Task: estimate the PBEsol result for the band of the skeletal bend at N bonded to two C, Ru and Ti (the lower in wavenumber of 2 such; one mode per cell) at the reacting site after the step Ti(NMe2)4 → Ti(NMe2)3* + NMe2* on O/Ru(0001) at θ = 1/4 ML, hcp hollow sites, (2×2) (1.0 nm² cell) (remark: such values missed their lab check in r2SCAN+rVV10; the product may have lower forms).
Answer: harmonic frequency ω 452 cm⁻¹

Q: What does r2SCAN on HSE06 geometries give for the P–P complex (PSi–PSi) in HfSiO4 (hafnium orthosilicate) [I41/amd, No. 141] (charge +1, spin 1/2, about C1 symmetry, nucleus: P with 4 O at 1.54 Å, part of the defect, 3.47 Å from the atom with the most spin) (remark: this charge is never the stable one)?
A: The net unpaired spin inside the atomic Voronoi polyhedron is 0.002 electrons.

Task: estimate the r2SCAN result for a Ga atom (bonded to 4 O; 2.99 Å from the defect) at an O vacancy holding one H (charge +1; as H on metal; the missing O was bonded to 2 Ga and 1 Zn; nearest metals Zn at 1.6 Å, Ga at 1.7 Å, Ga at 3.1 Å, Ga at 3.1 Å and Ga at 3.3 Å) in amorphous In-Ga-Zn oxide (In:Ga:Zn = 1:4:1) (remark: such values missed their lab check; a learned potential made the glass).
Answer: NQCC C_Q for Ga-71 11.2 MHz and EFG asymmetry parameter η 0.44

Task: estimate the r2SCAN+rVV10 result for the band of the antisymmetric deformation of CH3 bonded to Zn (2 modes per cell) at the reacting site after the step Zn(CH3)2(g) + H* → ZnCH3* + CH4(g) (at a surface P atom; with one H on each dimer) on H-covered (2×2)-In0.5Ga0.5P(001) (1.3 nm² cell) (remark: the product may have lower forms).
Answer: intensity-weighted harmonic frequency ΣI_iω_i/ΣI_i 1436 cm⁻¹ and harmonic frequency with H replaced by D 1039 cm⁻¹

Q: What does LAK on r2SCAN geometries give for an O atom (bonded to 4 In; to 3 In without the defect; 3.24 Å from the defect) at interstitial H (charge +1; as a hydroxyl; nearest metals In at 2.7 Å, Zn at 2.9 Å, In at 3.0 Å, Zn at 3.0 Å and In at 3.0 Å) in a-In–Ga–Zn–O with cation ratio In:Ga:Zn = 2:2:1 (remark: such values missed their lab check; a learned potential made the glass; includes a lasting rearrangement of the glass)?
A: The electric quadrupole coupling constant C_Q of the O-17 nucleus is 2.24 MHz.

Task: estimate the PBEsol (partly with r2SCAN force constants) + T-matrix and Boltzmann transport result for substitutional Ru on the Al site (RuAl) in AlN (aluminum nitride) (charge -2, 3 unpaired electrons, no free-carrier scattering, 1e20 defects/cm³, averaged over directions) (remark: the same calculation in r2SCAN missed its lab check on dopants that give free carriers; the defect's scattering is probably a little low; leaves out scattering by the defect's spin or reorientation).
Answer: κ_L reduction at 300 K 69 % and 1/κ_defective − 1/κ_pristine at 300 K 7.1 m K/kW

Task: estimate the RPBE result for ZnO (zinc(II) oxide) [P63mc, No. 186] (wurtzite structure, in compression along [10-10], other stresses relaxed) (remark: not checked against measurements).
Answer: ideal compressive strength (first maximum of the true stress) 12.1 GPa and compressive strain (L_0 − L)/L_0 at the stress peak 16 %

Q: What does r2SCAN give for grain-boundary Zn in fcc Al, S11 (113)[1-10] symmetric tilt boundary (one solute atom per 0.93 nm²) (remark: not checked against measurements)?
A: The surface segregation energy from a substitutional site in bulk Al, solute at its most stable site on either fracture surface (negative if bound) is -0.17 eV.

Q: What does transition-state theory on rev-vdW-DF2//r2SCAN+rVV10 give for the reaction SiH2CH3* + H* → SiH2* + CH4(g) (elimination from an adsorbed fragment; the group's CH3 leaves with the other site's H) at two neighbouring rebonded atoms at a step's foot (Si-SiH2CH3 and Si-H) on otherwise H-covered Si(001)-2×1 with rebonded SB steps (4.73 nm² cell) (remark: not checked against measurements)?
A: The log₁₀ of the first-order rate constant for crossing the barrier from the start of the path, in s⁻¹, at 400 °C is -7.5, the log₁₀ of the first-order rate constant for crossing the barrier from the start of the path, in s⁻¹, at 600 °C is -2.8, the log₁₀ of the first-order rate constant for crossing the barrier from the start of the path, in s⁻¹, at 800 °C is 0.2 and the log₁₀ of the first-order rate constant for crossing the barrier from the start of the path, in s⁻¹, at 1000 °C is 2.2.

Q: What does PW6B95-D3(BJ)//ωB97X-D3(BJ) give for the gas-phase addition MoO2Cl2 + SiH3N(CH3)2 → MoO(N(CH3)2)(SiH3O)Cl2 (remark: not checked against measurements)?
A: The activation enthalpy at 298 K relative to the separated reactants on the singlet surface is 5.7 kJ/mol.

Task: estimate the harmonic transition-state theory on optB88-vdW//rev-vdW-DF2 result for the reaction Al(EtCp)Cl* → Al(EtCp)* + Cl* on Al/Ir-terminated IrAl(110) (remark: the same calculation in rev-vdW-DF2 missed its lab check on barriers; an adsorbate's ring lies on the surface, and has nearly left its metal).
Answer: base-10 logarithm of the forward reaction rate constant in s⁻¹ at 200 °C -0.5, base-10 logarithm of the forward reaction rate constant in s⁻¹ at 300 °C 1.7 and base-10 logarithm of the forward reaction rate constant in s⁻¹ at 400 °C 3.2

Task: estimate the optB88-vdW//rev-vdW-DF2 result for the surface reaction SiBr2(a) → SiBr(a) + Br(a) on the Si termination of HfSi(210) (unit cell axes b < c < a) (remark: not checked against measurements).
Answer: ΔE_rxn (species adsorbed separately) -0.27 eV

Q: What does r2SCAN give for the P–Cl complex (PTe–ClTe) in ZnTe (zinc telluride) (charge 0, Cs symmetry, local vibrational mode: the 7th highest of 9, mostly of atoms other than the defect's P and Cl, in a phonon gap)?
A: The mode KE fraction on one Zn at 2.33 Å from defect P (higher of 2 values) is 0.20, the normalised kinetic energy distribution (KED) weight of the Te atom contributing more to the mode out of 2 nearby is 0.12, the modal KE fraction (nearby Te, lower value of 2) is 0.07, the mode KE fraction on one Zn at 2.33 Å from defect P (lower of 2 values) is 0.05, the kinetic energy distribution (KED) fraction for one zinc atom 2.28 Å from the defect's phosphorus is 0.03 and the kinetic energy distribution (KED) fraction for one zinc atom 2.62 Å from the defect's chlorine is 0.03.

Q: What does r2SCAN on r2SCAN+rVV10 geometries give for a C atom (in C2H5Zn; bonded to 2 H, C and Zn) of the adsorbed product of the step O-H* + ZnEt2 → O-ZnEt* + C2H6 on hydroxylated bixbyite Y2O3(111), with 3.1 bridging OH per nm² (coverage 0.52 per nm²) (remark: the product may have lower forms)?
A: The C Bader charge (ground state) is -0.26 e, the Bader atomic charge q(C) in the core-hole final state, hole charge counted is -1.11 e and the increase in the adsorbate's Bader electron population with the core hole (an overestimate of the charge transfer) is 0.21.

Q: What does TASK give for Hf_Al defect near the interface between amorphous HfO2 and the amorphous Al2O3 beneath it (5.1 Å into the amorphous Al2O3 from interface 1, at a site bonded to 5 O) (remark: one site in one model; shallow levels aren't counted)?
A: The stable charge state q for any E_F in the a-HfO2 gap is 1 e.

Task: estimate the rev-vdW-DF2//r2SCAN+rVV10 result for the etch step (*O)3Si(NH2) + HF(g) → (*O)3SiF + NH3(g) (HF replacing NH2, with a neighbouring group of the surface as the proton's relay) on α-SiO2 (cristobalite) (101) functionalized with 4.9 NH2 groups per nm² (1.63 nm² cell) (remark: not checked against measurements; the surface is metastable, as it has a lower form).
Answer: reactant adsorption energy (negative if bound) -0.65 eV, ΔE_rxn with reactants and products at infinite separation -0.75 eV, final-state energy relative to the separated reactants (products still adsorbed) -1.02 eV and E_des of the gaseous product 0.27 eV